Simulation summary

[r²SCAN+rVV10] Si(110) (rest of the surface covered with H), reaction AsH2* + H* → AsH* + H2(g) (elimination from an adsorbed fragment; the group's H leaves with the other site's H) at two bonded surface atoms (Si-AsH2 and Si-H), calculated in a cell of 1.25 square nanometers (remark: not checked against measurements): reaction energy (to the separated products, at the best site found) = 1.36 eV
[LAK + Boltzmann transport with a constant mean free path] Li3Ga2 in #166, cell and coordinates from the r²SCAN meta-GGA (remark: not checked against measurements): transverse Lorentz-force magnetoresistance Δρ/ρ (mean over three axes, B × MFP = 100 T nm) = 0.95 %, transverse Lorentz-force magnetoresistance Δρ/ρ (mean over three axes, B × MFP = 1000 T nm) = 18 %, orbital Δρ/ρ (B ∥ I, three-axis average, Bℓ = 100 T nm) = 0.37 %, orbital Δρ/ρ (B ∥ I, three-axis average, Bℓ = 1000 T nm) = 13 %
[rev-vdW-DF2] B in place of one Pt atom 2.3 Å below the Pt(111) surface, B relaxes off the site: signed vertical distance of B above the clean slab's top atoms = -1.09 Å, distance of B from the ideal lattice position = 1.96 Å, shortest B–Pt distance = 2.05 Å, q_Bader(B) = 0.74 e, max. host atom displacement = 0.18 Å
[harmonic transition-state theory on RPBE//rev-vdW-DF2] dissociation of adsorbed cyclo[CH2CHCHCHCHCH] into adsorbed C6H6 and H on the Ru(10-15) surface: lg(k_fwd/s⁻¹) at 200 °C = 8.1, lg(k_fwd/s⁻¹) at 300 °C = 8.9, lg(k_fwd/s⁻¹) at 400 °C = 9.5, log10 of the reverse rate constant in s⁻¹ at 300 °C, per site at unit coverages = 4.5
[rev-vdW-DF2] surface dissociation step CH2CCCCH2* + * → CH2CCCCH* + H* on Co/Si-terminated CoSi2(110) (remark: not checked against measurements): reaction energy relative to isolated adsorbed species, without coadsorbate interactions = 0.18 eV
[DD-RSH-CAM] B-Ta2O5 in C2/c, interstitial Mo: nearest-neighbor Mo-O distance (charge state 0) = 2.10 Å
[detailed balance with unit sticking on optB88-vdW//rev-vdW-DF2] Si-terminated PtSi(011) slab (axes b < a < c) carrying adsorbed SiH3CH2CHCH2 (remark: the same calculation in rev-vdW-DF2 missed its lab check on binding energies): log10 of the thermal desorption rate constant k_des in s⁻¹ at 200 °C = 0.7, log10 of the thermal desorption rate constant k_des in s⁻¹ at 300 °C = 3.8, log10 of the thermal desorption rate constant k_des in s⁻¹ at 400 °C = 5.9
[transition-state theory on r²SCAN+rVV10] amorphous Si3N4 with 4.3 NH2 and 4.3 NH per nm², reaction N-H* + TiCl4 → N-TiCl3* + HCl at a full inhibitor layer of acetylacetone (enol) (bound by Hacac + NH2* → C5H7O2* + NH3; 3.4 per nm²), less one molecule per cell,, 1.16 nm² cell, gas at 10 Pa (remark: not checked against measurements; its edge-sharing tetrahedra may be unusually reactive; one patch of a glass that a learned potential made; the slab has a lower form; with estimated vibrations): Arrhenius activation energy for reaction from the adsorbed state (250 °C) = 2.01 eV, log10 of the frequency factor for reaction of the adsorbed molecule in s⁻¹ at 250 °C = 13.1, log10 of the rate constant from the adsorbed state in s⁻¹ at 250 °C = -6.3, common logarithm of the rate coefficient for the reverse process (per second) at 250 °C = 11.4, log10 of the reactive uptake coefficient at 250 °C = -14.0
[transition-state theory on ωB97M-V//PBE0-D3(BJ)] gas-phase reaction Zn(NHtBu)2 → Zn(NH2)(NHtBu) + Me2C=CH2 (remark: not checked against measurements): log10 of the first-order rate coefficient at the high-pressure limit, in s⁻¹, at 200 °C = -16.7, log10 of the first-order rate coefficient at the high-pressure limit, in s⁻¹, at 300 °C = -11.4, log10 of the first-order rate coefficient at the high-pressure limit, in s⁻¹, at 400 °C = -7.7
[HSE06] 4H-SiC in P63mc, O on C's site next to a vacancy of Si, 4H polytype, charge 0, spin 1, on the hexagonal site of C and the quasi-cubic site of Si, about Cs symmetry, nucleus: C with 4 Si at 1.88 to 1.90 Å, 2.95 Å from the atom with the most spin, mean of 2 alike: ¹³C hyperfine tensor eigenvalue with the smallest absolute value = 5.38 MHz, principal ¹³C hyperfine coupling constant of intermediate magnitude = 5.42 MHz, ¹³C hyperfine principal value A_zz (largest in magnitude) = 10.8 MHz, core spin-polarisation contribution to the ¹³C Fermi contact term = -1.72 MHz
[CCSD(T)//ωB97X-D3(BJ)] F-loss channel forming B(OH)2⁻ in DEA to gaseous BF(OH)2 (remark: not checked against measurements): E_th (thermochemical, 0 K) = 6.67 eV
[a collision-limit estimate on CCSD(T)//PBE0-D3(BJ)] gas-phase reaction TiCl3(NMe2) → TiCl3 + NMe2 (remark: not checked against measurements): log10 of the upper limit to the high-pressure-limit rate constant (s⁻¹) at 200 °C = -16.3, log10 of the upper limit to the high-pressure-limit rate constant (s⁻¹) at 300 °C = -10.1, log10 of the upper limit to the high-pressure-limit rate constant (s⁻¹) at 400 °C = -5.8
[ωB97X-D3(BJ)] gaseous TaEtCl2⁻, doublet, anion of: dichloro(ethyl)tantalum (remark: a ground state's spin is unsure): lowest Hirshfeld spin population on a single Cl atom = 0.01, max. Hirshfeld spin on any one Cl atom = 0.04
[r²SCAN+rVV10] a free-standing (011) film of 8 cation layers cut from polar orthorhombic (Pca21) Hf0.5Zr0.5O2, polar axis c, Hf and Zr in alternate planes, with 1 × (F⁻ added on the positive face and H⁺ added on the negative face) per 37 Å² cell (remark: not checked against measurements): expansion (+) or contraction (−) of the 1–2 cation layer spacing relative to bulk (numbering starts at the face the polarization points toward) = -21.5 %, expansion (+) or contraction (−) of the 2–3 cation layer spacing relative to bulk (numbering starts at the face the polarization points toward) = 10.1 %, expansion (+) or contraction (−) of the 3–4 cation layer spacing relative to bulk (numbering starts at the face the polarization points toward) = -3.1 %, expansion (+) or contraction (−) of the 4–5 cation layer spacing relative to bulk (numbering starts at the face the polarization points toward) = 2.5 %, expansion (+) or contraction (−) of the 5–6 cation layer spacing relative to bulk (numbering starts at the face the polarization points toward) = -2.3 %, expansion (+) or contraction (−) of the 6–7 cation layer spacing relative to bulk (numbering starts at the face the polarization points toward) = 4.6 %
[RPBE//rev-vdW-DF2] the reaction NH2* → NH* + H* on Mo/N-terminated β-Mo2N(001) (remark: not checked against measurements): reaction energy relative to isolated adsorbed species, without coadsorbate interactions = -0.09 eV
[HISS] near-interface N vacancy in Al2O3/GaN(0001), 3.5 Å into GaN from interface 2, N-face GaN (000-1) / Al2O3, 4-fold Ga coordination (remark: one site in one model; not converged with the cell's size; the same calculation in HSE06 missed its lab check): thermodynamic charge transition level ε(+3/+1) referenced to the GaN valence band maximum = 1.10 eV
[transition-state theory on rev-vdW-DF2//r²SCAN+rVV10] amorphous SiO2 film surface with an areal OH density of 4.1/nm², reaction [C5H9O2]* + Mo(CO)6 → [C5H9O2]Mo(CO)5* + CO at a full inhibitor layer of pivalic acid (bound by tBuCOOH + OH* → C5H9O2* + H2O; 2.8 per nm²), 1.45 nm² slab cell, gas phase at 10 Pa (remark: not checked against measurements; one patch of a glass that a learned potential made; the slab has a lower form; with estimated vibrations): base-10 logarithm of the per-site net rate in s⁻¹ at 150 °C, assuming no competing reactions = -12.6, base-10 logarithm of the per-site net rate in s⁻¹ at 250 °C, assuming no competing reactions = -10.1, base-10 logarithm of the per-site net rate in s⁻¹ at 350 °C, assuming no competing reactions = -8.5
[r²SCAN-D4//ωB97X-D3(BJ)] the gas-phase dissociative ionization e⁻ + MeN=CH2 → CH3NCH⁺ + H + 2 e⁻, parent molecule: N-methylmethanimine: E_th (thermochemical, 0 K) = 10.39 eV
[DD-PBE0 on r²SCAN geometries] Li atom inserted into amorphous Al2O3, E_F = E_g/2 above the VBM (remark: not checked against measurements; a learned potential made the glass): most stable charge state = 1 e
[PBEsol on rescaled r²SCAN geometries] osmium (Os) in #194, O–vacancy complex, O adjacent to 3 Os, relative to the vacancy-free host and O2 gas (remark: not checked against measurements): E_sol (no ZPE) = 2.40 eV, ZPE-corrected solution energy (ZPE from r2SCAN) = 2.45 eV
[PBEsol] rhodium (Rh), vacancy-mediated Mo diffusion on the Rh sublattice, path: the lowest for long-range travel (remark: this method missed its lab check): migration energy E_m at ΔV/V_0 = -1.5% (hydrostatic) = 2.140 eV, migration energy E_m at ΔV/V_0 = +1.5% (hydrostatic) = 2.028 eV, migration energy at -2% biaxial strain in the (111) plane for the most favorable orientation = 2.170 eV, migration energy at +2% biaxial strain in the (111) plane for the most favorable orientation = 1.942 eV, minimum hopping barrier among orientations at ε = -1% under uniaxial stress σ ∥ [100] = 2.046 eV, minimum hopping barrier among orientations at ε = +1% under uniaxial stress σ ∥ [100] = 1.976 eV
[DD-r²SCAN] monoclinic zirconia, Si_Zr–V_O, charge-state-specific ground-state geometry (remark: the supercell may bias an open shell's anisotropy; not checked against measurements): slope of defect formation energy vs. (001) biaxial tensile strain, charge state -1, Fermi level at VBM = -40 meV/%, rate of change of formation energy with axial tensile strain, stress applied along [100] only, charge -1, electron chemical potential at the valence band maximum = -97 meV/%
[r²SCAN+rVV10] phosphosilicate glass (PSG) with P:Si = 1:8 (Si32P4O74 model), reaction P-O + HF → P-F + H-O of one molecule with one P-O bond, at one 1.58 Å bond picked for a low transition state, with the attacked P bonded to 4 O, and the leaving O to 1 P and 1 Si at an angle of 137° to the bond, with the molecule beside it, before it reacts (remark: the glass is a bond-switching model): P–O distance for the scissile bond (attacked to departing atom) = 1.57 Å, distance between the attacked P and the F of the molecule = 3.81 Å, separation between the incoming molecule's F and the transferred H = 0.97 Å, distance between the leaving O and the transferred H = 4.02 Å
[r²SCAN + Boltzmann transport] LiCu2Ge in #225 (remark: this method missed its lab check): resistivity due to electron-phonon scattering at 295 K = 7.06 uOhm cm, resistivity due to electron-phonon scattering at 373 K = 9.08 uOhm cm, resistivity due to electron-phonon scattering at 673 K = 16.7 uOhm cm